Q: What does r2SCAN+rVV10 give for Sr2NiCu [P63/mmc]?
A: The B_0 is 28 GPa.

Task: estimate the r2SCAN meta-GGA result for orthorhombic La2NiSn6 [Amm2].
Answer: B_0 65 GPa

Q: What does r2SCAN meta-GGA give for ZnPtF6 [R-3]?
A: The B_0 is 42 GPa.

Q: What does r2SCAN meta-GGA give for tetragonal Nb2MnRh9 [P4/mmm]?
A: The B_0 is 250 GPa.

Task: estimate the r2SCAN meta-GGA result for Y2FeAl8 [P4/mmm].
Answer: B_0 87 GPa

Q: What does r2SCAN meta-GGA give for rhombohedral Na4U3NpN8 [R-3m]?
A: The B_0 is 98 GPa.

Q: What does r2SCAN meta-GGA give for Pt4Zn3Ga [I4/mmm]?
A: The B_0 is 199 GPa.

Task: estimate the r2SCAN meta-GGA result for orthorhombic FeRh5Al6 [Immm].
Answer: B_0 202 GPa

Task: estimate the r2SCAN meta-GGA result for cubic MgAg2Al [Fm-3m].
Answer: B_0 92 GPa

Task: estimate the r2SCAN meta-GGA result for orthorhombic ordered Ba0.25Sr0.5Ca0.25 [Pmm2].
Answer: B_0 12 GPa

Task: estimate the r2SCAN+rVV10 result for rhombohedral CdIn4As4Se [R3m].
Answer: B_0 59 GPa

Q: What does r2SCAN+rVV10 give for tetragonal AuAs3Te4 [I4/mmm]?
A: The B_0 is 74 GPa.

Task: estimate the r2SCAN+rVV10 result for monoclinic In2Sn2S3 [C2/c].
Answer: B_0 28 GPa

Task: estimate the r2SCAN+rVV10 result for orthorhombic BaCuCmTe3 [Cmcm].
Answer: B_0 40 GPa

Q: What does r2SCAN meta-GGA give for tetragonal LaAg2Si2 [I4/mmm]?
A: The B_0 is 97 GPa.

Q: What does r2SCAN meta-GGA give for monoclinic La4AgAu3 [Pm]?
A: The B_0 is 66 GPa.